Simulation summary

We ran r2SCAN+rVV10 on 4H-SiC(0001), with one H on each top Si atom, after adsorbing 6.1 HF per nm² (0.98 nm² cell) (remark: a rebuilt layer, which a real surface needn't reach; from a provisional projection; on the hexagonally stacked one of this polytype's two terraces) and found that its pre-modification mean ICOHP of the back bonds to C that survive, at surface Si that becomes bonded to 1 added H is -7.13 eV and its final-state average ICOHP of the unbroken back bonds to C of surface Si atoms having 1 added H neighbors is -7.22 eV.
When bare 2×1-reconstructed diamond(100), dimers symmetric, following hydrogen adsorption to 2.0 × 10¹⁴ cm⁻² (1.01 nm² cell) is calculated with r2SCAN+rVV10 (remark: from a provisional projection; r2SCAN+rVV10's magnetism here may be an artefact), the back-bond strength as mean ICOHP before modification, C–C bonds that stay intact at surface C bonding to 1 added H is -12.84 eV and the back-bond strength as mean ICOHP after modification, intact C–C bonds of surface C bonded to 1 added H is -10.19 eV.